DFT results

crystal & symmetry & system & method & theoretical band gap [eV] & measured \\
\hline
AlCu & Pm-3m & at 6 GPa & r2SCAN meta-GGA & 0.0 & AlCu (body-centered orthorhombic) at ambient pressure: band gap = 0 eV (metallic, no gap) \\